Simulation summary

tetragonal Ba(NH2)2 [I4_1/amd, #141] by r²SCAN => Ba-site V_zz -7.22 ×10²¹ V/m², electric field gradient asymmetry η at the barium nucleus 0.00, unsigned quadrupole coupling constant (QCC) of Ba 41.2 MHz, highest Ba NQR frequency 20.6 MHz, N-site V_zz -7.77 ×10²¹ V/m², electric field gradient asymmetry η at the nitrogen nucleus 0.78
triclinic Bi2AuF12 [P-1, #2] by r2SCAN+rVV10 => Bi-site V_zz 15.6 ×10²¹ V/m², electric field gradient asymmetry η at the bismuth nucleus 0.90, unsigned quadrupole coupling constant (QCC) of Bi 160 MHz, highest Bi NQR frequency 24.7 MHz
C12H16N2O2S [P-1] by r2SCAN+rVV10 => S-site V_zz 4.05 ×10²¹ V/m², electric field gradient asymmetry η at the sulfur nucleus 0.43, unsigned quadrupole coupling constant (QCC) of S 6.80 MHz, highest S NQR frequency 3.51 MHz
FrAmF6 [R-3] by r²SCAN => Fr-site V_zz 12.8 ×10²¹ V/m², electric field gradient asymmetry η at the francium nucleus 0.00, F-site V_zz 9.42 ×10²¹ V/m², electric field gradient asymmetry η at the fluorine nucleus 0.11
Mn6RuRh [P4/mmm] by r²SCAN => Ru-site V_zz 3.62 ×10²¹ V/m², electric field gradient asymmetry η at the ruthenium nucleus 0.00, unsigned quadrupole coupling constant (QCC) of Ru 40.3 MHz, highest Ru NQR frequency 12.1 MHz, Rh-site V_zz 0.34 ×10²¹ V/m², electric field gradient asymmetry η at the rhodium nucleus 0.00
tetragonal ScZrFeCo [P4mm, #99] by r²SCAN => Sc-site V_zz 0.26 ×10²¹ V/m², electric field gradient asymmetry η at the scandium nucleus 0.00, unsigned quadrupole coupling constant (QCC) of Sc 1.37 MHz, highest Sc NQR frequency 0.293 MHz, Zr-site V_zz 3.68 ×10²¹ V/m², electric field gradient asymmetry η at the zirconium nucleus 0.00
monoclinic Sn(OH)Cl [C2/m, #12] by r2SCAN+rVV10 => Sn-site V_zz -17.2 ×10²¹ V/m², electric field gradient asymmetry η at the tin nucleus 0.28, O-site V_zz 9.86 ×10²¹ V/m², electric field gradient asymmetry η at the oxygen nucleus 0.34, unsigned quadrupole coupling constant (QCC) of O 6.10 MHz, highest O NQR frequency 1.79 MHz
rhombohedral NiPdF2 [R-3m, #166] by r2SCAN+U+rVV10 => Ni-site V_zz 0.27 ×10²¹ V/m², electric field gradient asymmetry η at the nickel nucleus 0.00, unsigned quadrupole coupling constant (QCC) of Ni 1.07 MHz, highest Ni NQR frequency 0.533 MHz, F-site V_zz -0.95 ×10²¹ V/m², electric field gradient asymmetry η at the fluorine nucleus 0.00
monoclinic NbWTe4 [Cm, #8] by r2SCAN+rVV10 => Nb-site V_zz -4.08 ×10²¹ V/m², electric field gradient asymmetry η at the niobium nucleus 0.39, unsigned quadrupole coupling constant (QCC) of Nb 31.5 MHz, highest Nb NQR frequency 5.19 MHz, W-site V_zz -15.6 ×10²¹ V/m², electric field gradient asymmetry η at the tungsten nucleus 0.95
orthorhombic MgAg5 [Cmmm, #65] by r²SCAN => Mg-site V_zz 0.09 ×10²¹ V/m², electric field gradient asymmetry η at the magnesium nucleus 0.71, unsigned quadrupole coupling constant (QCC) of Mg 0.456 MHz, highest Mg NQR frequency 0.127 MHz
C6H10N4O [P-1] by r2SCAN+rVV10 => O-site V_zz 12.1 ×10²¹ V/m², electric field gradient asymmetry η at the oxygen nucleus 0.97, unsigned quadrupole coupling constant (QCC) of O 7.51 MHz, highest O NQR frequency 2.00 MHz
orthorhombic Hf2PdPt3 [Pmc2_1, #26] by r²SCAN => Pd-site V_zz -6.61 ×10²¹ V/m², electric field gradient asymmetry η at the palladium nucleus 0.57, unsigned quadrupole coupling constant (QCC) of Pd 105 MHz, highest Pd NQR frequency 30.0 MHz
Na2BePH [P21/m] by r²SCAN => Be-site V_zz 1.10 ×10²¹ V/m², electric field gradient asymmetry η at the beryllium nucleus 0.34, unsigned quadrupole coupling constant (QCC) of Be 1.41 MHz, highest Be NQR frequency 0.718 MHz, P-site V_zz 3.08 ×10²¹ V/m², electric field gradient asymmetry η at the phosphorus nucleus 0.31
orthorhombic Ta2VSb [Ama2, #40] by r²SCAN => V-site V_zz -3.81 ×10²¹ V/m², electric field gradient asymmetry η at the vanadium nucleus 0.22, unsigned quadrupole coupling constant (QCC) of V 4.79 MHz, highest V NQR frequency 1.02 MHz, Sb-site V_zz -2.51 ×10²¹ V/m², electric field gradient asymmetry η at the antimony nucleus 0.83
monoclinic Sc2HfTi3N6 [C2/m, #12] by r²SCAN => Sc-site V_zz -0.22 ×10²¹ V/m², electric field gradient asymmetry η at the scandium nucleus 0.23, unsigned quadrupole coupling constant (QCC) of Sc 1.15 MHz, highest Sc NQR frequency 0.245 MHz, Hf-site V_zz -0.86 ×10²¹ V/m², electric field gradient asymmetry η at the hafnium nucleus 0.52
monoclinic Ba6RhTe2I3 [C2/m, #12] by r2SCAN+rVV10 => Rh-site V_zz -15.3 ×10²¹ V/m², electric field gradient asymmetry η at the rhodium nucleus 0.28, Te-site V_zz 1.80 ×10²¹ V/m², electric field gradient asymmetry η at the tellurium nucleus 0.88